Calculated properties

At the r²SCAN level, SnEu(110) surface [Cmcm] (top layer Eu, then Sn) shows a surface relaxation Δz of the outer Eu atoms (relative to the slab center, outward positive) of -0.25 angstrom.